Computed values

Q: What does ωB97X-D3(BJ) give for the gas-phase abstraction WOCl4 + GeH3 → WOCl3 + GeH3Cl?
A: The net atomic charge of W in the first product by Hirshfeld partitioning is 0.63 e, the Ge-Cl bond length in the second product (bond formed by the reaction) is 2.15 Å, the Mayer bond order between the newly bonded Ge and Cl atoms in the second product is 1.01 and the Hirshfeld atomic charge of Ge in the second reaction product is 0.33 e.

Q: What does r2SCAN + T-matrix and Boltzmann transport give for V on Ga's site in beta-Ga2O3 (C2/m) (octahedral Ga site, charge +2, no free-carrier scattering, 1e20 defects/cm³) (remark: this method missed its lab check on dopants that give free carriers; the change in the bonds probably reaches beyond the atoms calculated; the longest shear waves are probably too slow)?
A: The ⟨τ_ph-def⁻¹⟩ at 1 THz (mass difference only) is 0.0057 ns⁻¹.

Task: estimate the rev-vdW-DF2//r2SCAN+rVV10 result for the reaction Sn(OCH3)3* + F* + Si(CH3)3(OCH3)(g) → Sn(OCH3)4* + SiF(CH3)3(g) at a top Sn atom (originally bonded to 5 O and 1 F) on fluorinated rutile SnO2(110), with 9.3 F per nm² (1.29 nm² cell) (remark: not checked against measurements; a state may be metastable; sensitive to the slab's thickness).
Answer: energy of reaction for ligand uptake -0.34 eV

Q: What does rev-vdW-DF2//r2SCAN+rVV10 give for the reaction N-H* + InCl3 → N-InCl2* + HCl (first ligand exchange) on β-Si3N4(0001) with 6.0 NH2 and 6.0 NH per nm² (1.50 nm² cell) (remark: r2SCAN+rVV10 missed its lab check on barriers)?
A: The E(TS) − E(adsorbed reactants) is 0.81 eV, the E_TS relative to the separated reactants is -1.02 eV, the reverse activation energy from an intermediate is 0.31 eV and the overall ΔE‡ including the desorption step (greatest rise from any state to any that follows it) is 1.79 eV.

Q: What does PBE0-D3(BJ)//ωB97X-D3(BJ) give for the gas-phase abstraction Rh(EtCp)(cod) + CH3 → Rh(cyclo[CH2CH2CHCHCH2CHCHCH])(EtCp) + CH4 (cod: 1,5-cyclooctadiene) (remark: the same calculation in ωB97M-V missed its lab check on transition metals' reaction enthalpies)?
A: The enthalpy change from reactants to products at 298 K is -69.8 kJ/mol.

Q: What does rev-vdW-DF2 give for *N₂H₄ → *NH₂NH + *H on C₂H₅*-precovered Ru(101̄5), 5.9 C₂H₅* nm⁻² (1.35 nm² cell) (remark: not checked against measurements; the layer rearranges into a lower form than its reference; the layer rearranges into a higher form than its reference, and a lower one may exist; the layer has a lower arrangement that the search missed; the search may have missed a lower arrangement of the layer)?
A: The energy of reaction with all species adsorbed separately is -0.64 eV.

Task: estimate the HSE06//r2SCAN+rVV10 result for the removal of one surface atom as NH3(g) on GaN(0001) surface precovered with 3/4 ML NH₂ and 1/4 ML NH₃ atop Ga, with 5.7 HCl per nm² then adsorbed (1.05 nm² cell) (remark: not checked against measurements; a rebuilt layer, which a real surface needn't reach; an upper bound; the polar slab has an unscreened field).
Answer: removal energy at the easiest site found, with any ligands taken from the surface 1.45 eV

Q: What does rev-vdW-DF2//r2SCAN+rVV10 give for the reaction Fe* + 2 HCl(g) + N2H4(g) → FeCl2(N2H4)(g) + H2(g) at the added Fe atom (originally bonded to 4 Fe) on Fe(110) slab with an adatom (1.44 nm² cell) (remark: not checked against measurements)?
A: The energy change of the overall reaction per etched atom is -1.04 eV.

Q: What does r2SCAN give for an extra O atom at an interstitial site in an m-HfO₂(010) stack between TiN(001) electrodes that already holds 3.7 more O per nm² (6.9 Å from the electrode's outer plane at interface 1, in the monoclinic HfO2, 9.4×10¹³ per cm²) (remark: one site in one model; the defect moves or rebonds away from this site)?
A: The charge state q(E_F = E_F,electrode) is -2 e, the Bader electron transfer from the defect to the electrode is -0.81, the Bader effective charge of the O atom (negative = electrons gained) is -1.31 e and the O–Hf bond length, the shortest bond of the O atom is 2.010 Å.

Task: estimate the rev-vdW-DF2 result for *Ir(CH₂CHCH₂)₃ → *Ir(CH₂CHCH₂)₂(CH₂CCH₂) + *H on NH*-precovered Ir(111), 3.7 NH* nm⁻² (1.61 nm² cell) (remark: this method missed its lab check on clean surfaces' barriers; the layer rearranges into a lower form than its reference; counts from the reactant's rearranged layer; the top may be too high, as its layer is in a higher form than the reactant's; the search may have missed a lower arrangement of the layer; the barrier may be too low, as DFT didn't follow the whole path).
Answer: activation energy from the adsorbed reactant 0.33 eV

Task: estimate the r2SCAN result for a Zn atom (bonded to 4 O; 3.48 Å from the defect) at interstitial H (charge +1; as a hydroxyl; nearest metals Zn at 2.4 Å, Ga at 2.4 Å, Zn at 2.6 Å, In at 2.7 Å and Ga at 3.3 Å) in amorphous In-Ga-Zn-O (In:Ga:Zn = 1:1:4) (remark: not checked against measurements; a learned potential made the glass; includes a lasting rearrangement of the glass; without the cell's charged background, about 0.2 eV higher per unit of positive charge; with the core hole its sign may differ).
Answer: initial-state Zn 1s core-level shift (CLS) from the mean Zn binding energy in the defect-free film 0.10 eV and change in the atom's initial-state Zn 1s binding energy on introducing the defect 0.14 eV

Q: What does r2SCAN give for an O atom (bonded to 2 In and 2 Zn; 3.15 Å from the defect) at an O vacancy with one H 2.1 Å away (charge -1; as H on metal; the missing O was bonded to 3 In and 1 Zn; the metals nearest to the vacant site are Zn at 1.7 Å, In at 1.7 Å, In at 2.1 Å, In at 2.6 Å and Zn at 3.6 Å) in amorphous In-Ga-Zn-O (In:Ga:Zn = 2:1:2) (remark: not checked against measurements; a learned potential made the glass; it may ionize in a larger cell; metals trap two of the electrons, and in HSE06 such forms are almost never as stable as charge +1; without the cell's charged background, about 0.2 eV higher per unit of positive charge; with the core hole its sign may differ)?
A: The initial-state O 1s core-level shift (CLS) from the mean O binding energy in the defect-free film is 0.03 eV and the change in the atom's initial-state O 1s binding energy on introducing the defect is -0.04 eV.

Q: What does HSE06 give for interstitial hydrogen in Bi₃SbTe₆ (R3̄m, no. 166) (an ordered alloy) (remark: a lower state may be missing; spin-orbit coupling matters here, and is left out; this method missed its lab check)?
A: The trap level E_t − E_v (+1/-1) is 0.48 eV and the trap depth E_c − E_t (+1/-1) is 0.24 eV.

Task: estimate the r2SCAN result for an O atom (bonded to 3 In and 1 Zn; 3.62 Å from the defect) at an O vacancy (charge +2; the missing O was bonded to 1 In, 1 Ga and 1 Zn; nearest metals In at 2.2 Å, Ga at 2.5 Å, Zn at 2.7 Å, Zn at 2.7 Å and In at 3.5 Å) in amorphous In-Ga-Zn-O (In:Ga:Zn = 3:2:1) (remark: such values missed their lab check; a learned potential made the glass).
Answer: nuclear quadrupole coupling constant C_Q of ¹⁷O 3.74 MHz and EFG tensor asymmetry 0.56

Task: estimate the r2SCAN result for an added Co atom in HfN (Fm-3m) (having taken the site of one N, which it pushed off).
Answer: partial charge on cobalt from Bader analysis -1.51 e, Co magnetic moment 0 μB, defect relaxation volume 20.6 Å3, shortest Co-N interatomic distance 1.80 Å and shortest Co-Hf interatomic distance 2.29 Å

Q: What does optB86b-vdW on r2SCAN geometries give for vacancy-mediated migration of iron in vanadium(III) nitride (VN) (P6̄m2, no. 187) (on V's site, paired with a vacancy of V) (remark: not checked against measurements)?
A: The binding energy of the solute–vacancy pair (positive values mean binding) is 0.03 eV.